{"formula": "BiSnIn2Au2(11-20)", "sg": "R3m", "case": "film thickness 6.9 Å", "xc": "HSE06", "calculated E_gap [eV]": 0.0}
{"formula": "UO3", "sg": "P212121", "case": "(100) surface, 7.8 Å film", "xc": "PBEsol", "calculated E_gap [eV]": 1.7, "experimental value": "bulk UO3 (phase not stated): band gap 2.3 eV"}
{"formula": "ScZrRuGa", "sg": "P4mm", "xc": "PBEsol", "calculated E_gap [eV]": 0.0}
{"formula": "CoRh2Ru(110)", "sg": "P4/mmm", "case": "film thickness 7.5 Å", "xc": "r2SCAN", "calculated E_gap [eV]": 0.0}
{"formula": "Pt4SeS3", "sg": "Pm-3m", "xc": "HSE06", "calculated E_gap [eV]": 0.0}
{"formula": "MgCaSi2P4(100)", "sg": "I-4", "case": "film thickness 12.6 Å", "xc": "TASK", "calculated E_gap [eV]": 1.4}
{"formula": "Ni4Au3", "sg": "I4/mmm", "case": "(100) surface, 4.1 Å film", "xc": "HSE06", "calculated E_gap [eV]": 0.0}
{"formula": "RhTa8(100)", "sg": "I4/mmm", "case": "film thickness 9.7 Å", "xc": "HSE06", "calculated E_gap [eV]": 0.0}